Calculated properties

Task: estimate the ωB97M-V//r2SCAN+rVV10 result for the etch step (*O)3SiF + HF(g) + H2O(g) → (*O)2SiF2 + *OH + H2O(g) (HF breaking the Si-O back bond, with H2O as the proton's relay) on a-SiO2 surface, OH coverage 4.1 nm⁻² (site with one Si atom initially bonded to one F (1.59 Å) and three O (1.60, 1.62, 1.63 Å), 1.45 nm² surface cell) (remark: not checked against measurements; a better way to the gas may need less; one patch of a glass that a learned potential made; one site of one small amorphous model; the reference surface relaxed to a lower form; the surface is metastable, as it has a lower form).
Answer: reaction energy of the product desorption step 0.58 eV

Q: What does ωB97X-D3(BJ) give for the gas-phase ligand exchange RhCl(CO)2 + Zn(C2H5)2 → Rh(C2H5)(CO)2 + Zn(C2H5)Cl?
A: The distance between the Rh and Cl atoms of the reacting bond in the first reactant is 2.24 Å, the first-reactant Mayer bond order for the Rh–Cl bond that undergoes reaction is 0.84, the atomic charge of Rh in the first reactant from Hirshfeld population analysis is 0.27 e, the second reactant's reacting Zn–C bond length is 1.96 Å, the Mayer bond order of the reacting Zn-C bond in the second reactant is 0.97 and the Zn Hirshfeld charge (reactant 2) is 0.48 e.

Task: estimate the r2SCAN+rVV10 on rescaled PBEsol geometries result for the step along [0-11] (that of faces tilted towards (100)) on the (211) surface of Mo (Im-3m) (unreconstructed, one layer high, from the vicinal (12 5 5) surface with terraces 15.3 Å wide) (remark: this method missed its lab check; depends on the convention for the terraces' area, here their perpendicular projection).
Answer: ledge formation energy per edge repeat unit 503 meV and step energy per unit length 112.9 meV/Å

Q: What does RPBE-D3//r2SCAN+rVV10 give for HfCl4 adsorbed on GaAs(100)-(2×2), ending in As dimers with one H each (coverage 0.78 per nm², intact) (remark: not checked against measurements)?
A: The ΔE_ads (negative means binding) is -0.85 eV.

Q: What does BEEF-vdW on rev-vdW-DF2 geometries give for an ordered monolayer of the carboxylic acid C13H23F3O2 (R-COOH → RCOO* + H*, R = 12,12,12-trifluorododecyl, H* on a surface anion) on clean (0001) facet of α-phase Al2O3 (2-molecule cell, 3.41 molecules/nm²) (remark: this kind of calculation missed its lab check; such changes were mostly too negative)?
A: The ΔWF upon coating (vacuum-level offset, band bending not included) is 0.54 eV.

Q: What does r2SCAN+rVV10 give for a single Ru atom adsorbed on a pseudomorphic Zn bilayer on Cu(111) (remark: functionals disagree on its spin; the added element's arrangement is assumed)?
A: The dTS(ad–Zn), shortest, lowest-barrier hop is 2.44 Å, the zTS − z_top(clean) for the lowest-barrier hop is 1.71 Å, the Bader charge at the transition state for the most favourable hop is -0.12 e and the abs(μ_spin) on the adatom (Hirshfeld, easiest-hop saddle) is 2.19 Bohr magnetons.

Task: estimate the r²SCAN result for C substituting for Si at the coincidence interface of C54 TiSi2(001) with Si-terminated 3C-SiC(111) (one solute atom in 0.59 nm², cells matched 3:7 at the surfaces, in-plane twist 10.7°, SiC strains 1.6% and 1%, abc setting ordered shortest to longest) (remark: not checked against measurements; an idealized interface, with no sites tried inside the SiC; the solute relaxes over 1 Å off that site).
Answer: min E_seg vs. substitutional solute in bulk TiSi2 (E_seg < 0: segregation favored) -2.66 eV

Q: What does HSE06-D3(BJ)//r2SCAN+rVV10 give for the reaction O-H* + (O)2Hf(NEtMe)2* → (O)3Hf(NEtMe)* + HNEtMe (later ligand exchange; following O-H* + Hf(NEtMe)4 → O-Hf(NEtMe)3* + HNEtMe and then O-H* + O-Hf(NEtMe)3* → (O)2Hf(NEtMe)2* + HNEtMe; the grafted Hf is bonded to three O of the surface) on hydroxylated m-HfO2(001) with 7.6 bridging OH groups per nm² (1.06 nm² surface cell) (remark: r2SCAN+rVV10 missed its lab check on barriers; may be largely strain)?
A: The forward activation energy is 0.85 eV, the Ea,rev (from adsorbed products) is 1.23 eV and the overall activation energy, largest rise from any state to a later one, with desorption included is 1.29 eV.

Q: What does r2SCAN + Boltzmann transport with a constant relaxation time give for rock salt TaC (r2SCAN-relaxed structure) (remark: this method missed its lab check on Hall coefficients for a constant mean free path)?
A: The ordinary Hall effect (OHE) coefficient at 295 K (weak field, negative for electrons) is -1.03 ×10⁻¹⁰ m³/C.

Task: estimate the r²SCAN result for Al-terminated CsCl-type NiAl(100) with 16.0 O atoms per nm², deposited at random and annealed (mean of 2 samples, 131 Å² surface cell) (remark: not checked against measurements).
Answer: share of surface-reflected electrons that conserve k∥ 0.42 and interband reflection probability of electrons 0.11

Task: estimate the r2SCAN+rVV10 on rescaled rev-vdW-DF2 geometries result for Pt in place of one Rh atom in the top plane of the Rh(111) surface (remark: the same calculation in rev-vdW-DF2 missed its lab check on pure metals; the slab may have a lower magnetic state).
Answer: E_sub (Pt replacing Rh, solid Pt and Rh as references) -0.46 eV and seg. energy (ref. like site at depth 4.3 Å, negative favors this site) -0.38 eV

Q: What does optB88-vdW//r2SCAN+rVV10 give for the reaction TiCl4 → TiCl3* + Cl* at a full inhibitor layer of butanethiol (bound by BuSH → C4H9S* + ½ H2; 5.7 per nm²), less one molecule per cell, on bare Ru(0001) (1.57 nm² cell) (remark: not checked against measurements; the inhibitors move aside, over an unknown barrier; the top may be a constrained point on the way into the layer)?
A: The ETS relative to the separated reactants is -0.24 eV and the ΔETS, inhibited minus uninhibited surface, each at its best site is 2.43 eV.

Q: What does transition-state theory on rev-vdW-DF2//r2SCAN+rVV10 give for the etch step F2(g) → F (on its neighbour Si and a further Si) + F (on its neighbour Si), with the surface's Si-Si parted (the first reaction of F2 near the Ge-Si dimer bond of (*Si)2(*SiF)GeF) on Si0.5Ge0.5(100)(2×1) with one F per dimer atom (site with one Ge atom initially bonded to one F (1.74 Å) and three Si (2.40, 2.41, 2.46 Å), 1.22 nm² surface cell) (remark: r2SCAN+rVV10 missed its lab check on barriers; another bond may react more easily; one random arrangement of the alloy; the saddle may be that of another motion)?
A: The base-10 logarithm of the forward rate per unoccupied site in s⁻¹, from the gas at 1 Torr, 25 °C is 4.3, the base-10 logarithm of the forward rate per unoccupied site in s⁻¹, from the gas at 1 Torr, 250 °C is 3.9 and the base-10 logarithm of the forward rate per unoccupied site in s⁻¹, from the gas at 1 Torr, 600 °C is 3.9.

Task: estimate the PBEsol on r2SCAN+rVV10 geometries result for (Dy + Ta)-doped rutile TiO2 (8-f.u. cell, Ti sites substituted with 1 Dy and 1 Ta) (lowest-energy configuration in the search, zero-stress geometry, symmetry Cm, a ≤ b along the parent rutile axes) (remark: this method missed its lab check).
Answer: a-axis high-frequency permittivity ε∞ 6.26, high-frequency relative permittivity ε∞ in the b direction 6.26 and optical dielectric constant along the c axis 7.27

Q: What does RPBE on rescaled r2SCAN geometries give for a free-standing [110] NW (diameter 1.48 nm) of CuAl2 (I4/mcm) (periodic Al68Cu34 cell of 102 atoms, current parallel to the wire, at 300 K) (remark: not checked against measurements; the k-mesh may miscount a channel)?
A: The ballistic conductance at E − EF = -0.2 eV is 9.23 G₀, the ballistic conductance at E − EF = -0.1 eV is 11.6 G₀, the ballistic conductance at E − EF = +0.1 eV is 11.9 G₀ and the ballistic conductance at E − EF = +0.2 eV is 11.9 G₀.

Task: estimate the r²SCAN result for an O atom (bonded to 1 Ga and 3 Zn; 2.68 Å from the defect) at interstitial H (charge +1; as a hydroxyl; nearest metals Zn at 2.4 Å, Zn at 2.5 Å, In at 2.7 Å, Ga at 2.7 Å and Zn at 2.8 Å) in amorphous phase of InGaZnO4 (3 K/ps quench) (remark: such values missed their lab check; a learned potential made the glass; includes a lasting rearrangement of the glass).
Answer: electric quadrupole coupling constant C_Q of the O-17 nucleus -3.18 MHz and electric field gradient asymmetry parameter 0.81